DFT results

bixbyite In2O3 (space group Ia-3), Al on In's site next to N on O's site, charge 0, spin 1/2, on the In site with 6 O at a mean 2.18 Å, about C1 symmetry, nucleus: In with 5 O at 2.14 to 2.29 Å and 1 N at 2.22 Å, 2.22 Å from the atom with the most spin
functional: HSE06
e²Qq/h of ¹¹⁵In: 105 MHz
η_EFG: 0.74
N↑ − N↓ in the atom's Voronoi cell: -0.005 electrons
atomic s spin population ρ_s (PAW sphere): -0.007 electrons
p-orbital spin population in the atom's PAW sphere: -0.005 electrons
d-orbital spin population in the atom's PAW sphere: 0.002 electrons